crystal & symmetry & method & colour CIELAB (L*) & colour CIELAB (a*) & colour CIELAB (b*) & colour CIELAB (C*) \\
\hline
La2IrPdAs2O2 & P-4m2 & r²SCAN & 62 & -9 & -5 & 10 \\
Ca2Al3Si & R-3m & r²SCAN & 81 & 1 & 1 & 2 \\
TiPd2Zn & Fm-3m & r²SCAN & 76 & -2 & 9 & 9 \\
NdGa & Cmcm & r²SCAN & 71 & 2 & 0.00 & 2 \\
Y8Ge3Se3S & R-3m & r2SCAN+rVV10 & 67 & 2 & 3 & 3 \\
DyH3 & P-3c1 & r²SCAN & 58 & 1 & -5 & 5 \\
MgAg2Al & P4/mmm & r²SCAN & 86 & 2 & -2 & 3 \\
NbZnGa2 & P4/mmm & r²SCAN & 74 & 3 & 4 & 5 \\
ordered ScGa2.5Al0.5 & Pbam & r²SCAN & 87 & -3 & -1 & 3 \\
Ti4Ni2P3 & Amm2 & r²SCAN & 76 & 0.00 & 2 & 2 \\
IrIn5 & Pmma & r²SCAN & 85 & 0.00 & 2 & 2 \\
FePd4Cu3 & P4/mmm & r²SCAN & 86 & 0.00 & 6 & 6 \\
Zr2CoCu & P4/mmm & r²SCAN & 72 & 3 & 3 & 5 \\
EuCu2Ga3 & P6/mmm & r²SCAN & 84 & 0.00 & 8 & 8 \\
La2C2Cl & C2/c & r²SCAN & 74 & -5 & 14 & 15 \\
Pd2ZrSn & Fm-3m & r²SCAN & 71 & 2 & 1 & 3 \\
La2Rh3PtSn4 & P-4m2 & r²SCAN & 74 & -4 & 7 & 8 \\
HfTi4Mn & C2/m & r²SCAN & 80 & -1 & 0.00 & 1 \\
Na3Ba7Pd2 & Cmmm & r²SCAN & 76 & 9 & 14 & 17 \\
HfNiRhIr & Pmmm & r²SCAN & 76 & 0.00 & -8 & 8 \\
Mn3NiIr4 & Pmmm & r²SCAN & 84 & -1 & -3 & 3 \\
Ca3Ni2Ge3 & Cmcm & r²SCAN & 74 & 1 & 4 & 4 \\
Li2ScHfPd2In2 & P-4m2 & r²SCAN & 74 & 7 & -3 & 8 \\
Fe3Co4Al & P4/mmm & r²SCAN & 80 & 0.00 & 2 & 2 \\
LaCu9Al2 & I41/amd & r²SCAN & 82 & 7 & 6 & 9 \\
LiYbS2 & R-3m & r²SCAN & 44 & 0.00 & -5 & 5 \\
Ca2Co2RhIr2B4 & Fmmm & r²SCAN & 72 & -1 & 5 & 5 \\
TiPdPtCu & I-4m2 & r²SCAN & 80 & -1 & 3 & 3 \\
HoZn3 & Pnma & r²SCAN & 79 & 1 & 0.00 & 1 \\
SrIr2Zn2B & P4/mmm & r²SCAN & 67 & 7 & -5 & 9 \\
LiCu6Al & P-6m2 & r²SCAN & 89 & 1 & 9 & 9 \\
Ca5Al4 & C2/m & r²SCAN & 82 & -5 & 10 & 11 \\